Within r2SCAN on r2SCAN+rVV10 geometries, a surface Ru atom (bonded to 9 Ru, and to C of the adsorbate; 1.1 Å below the adsorbate-free surface's top heavy atom) beside reacted Cr(CO)6 (split into C5CrO5 (on Ru) and CO (on Ru)) on (2×2)-O/Ru(0001) (0.25 ML, hcp hollow) (coverage 0.99 × 10¹⁴ cm⁻²) (remark: other products may be lower) is found to have a Bader charge of Ru (ground state) of 0.10 e and a Bader charge of Ru (with the core hole, counting its charge) of -0.21 e.